Q: What does r2SCAN meta-GGA give for Pt8La2Si [Amm2]?
A: The La 5d partial density of states at the Fermi level per eV per La atom is 0.31, the La 4f partial density of states at the Fermi level per eV per La atom is 0.045, the Pt 5d partial density of states at the Fermi level per eV per Pt atom is 0.34 and the Si 3p partial density of states at the Fermi level per eV per Si atom is 0.27.

Q: What does r2SCAN meta-GGA give for ZrNb14W [Cmmm]?
A: The DOS at the Fermi level is 1.36 per eV per atom.

Q: What does r²SCAN+U give for NaTi4O8 [P-1]?
A: The minimum titanium–oxygen bond distance d_min is 1.79 Å and the minimum sodium–oxygen bond distance d_min is 2.45 Å.

Task: estimate the r2SCAN meta-GGA result for Sn3GaRh [C2/m].
Answer: reflectance at 450 nm 64 %, reflectance at 550 nm 66 %, reflectance at 633 nm 63 % and reflectance at 650 nm 63 %

Q: What does HSE06 hybrid DFT give for CsRbMnF5 [Pmmm]?
A: The max. abs. magnetic moment per Mn atom (within atomic spheres) is 3.29 μ_B.

Task: estimate the r2SCAN meta-GGA result for PtPd14Mn [Amm2].
Answer: minimum manganese–palladium bond distance d_min 2.75 Å, d_NN(Pd–Pd) 2.75 Å and minimum palladium–platinum bond distance d_min 2.75 Å

Q: What does r2SCAN meta-GGA give for NbGaS2 [P-6m2]?
A: The electron occupation of the 4s subshell per gallium atom is 1.7, the occupied Ga 4s band centre relative to E_F is -4.76 eV, the electron occupation of the 4p subshell per gallium atom is 1.2, the electron occupation of the 4d subshell per niobium atom is 4.2, the occupied Nb 4d band centre relative to E_F is -3.36 eV and the electron occupation of the 3p subshell per sulfur atom is 4.4.

Q: What does r²SCAN shifted to the HSE06 gap give for Mg2In3VS8 [R-3m]?
A: The zero-frequency electronic refractive index is 2.35, the high-frequency dielectric constant is 5.53, the 589 nm refractive index is 2.50, the long-wavelength birefringence is 0.080, the birefringence Δn at 589 nm is 0.147 and the direct-transition absorption onset at α = 1 × 10⁴ cm⁻¹ is 2.30 eV.